DFT results

Task: estimate the r²SCAN result for TaAs [I4₁md].
Answer: ΔEf -0.64 eV per atom

Task: estimate the rMS-RPBEl result for BaSrAl₄O₈ [P3̄1m].
Answer: ΔEf -2.95 eV per atom